Si₂H₆* → 2 SiH₃* on mixed Co/Si-terminated CoSi(100) with 4.3 PF₃/nm² preadsorbed, lateral cell area: 1.17 nm² by rev-vdW-DF2 (remark: the barrier may be too high, as the path starts above the reactants' lowest state; a lower path, on which other bonds change too, may exist) → Si-Si distance in the transition state (breaking bond) 3.03 Å, magnitude of the transition state's imaginary frequency (rigid slab) 58 cm-1, net Bader charge on the adsorbate in the transition state 0.16 e, zero-point correction to the forward barrier 0.01 eV